Simulation summary

zinc blende silver monobromide by the relaxation of a second structure type (r²SCAN) => change in DFT band gap on transformation to the rock-salt structure -0.24 eV, ΔV/V for the transformation to the NaCl-type structure -20.6 %